Calculated properties

compound & space group & case & functional & surface energy [J/m²] \\
\hline
CdMnGeO4 & Pnma & (100) surface & r2SCAN+U+rVV10 & 0.95 \\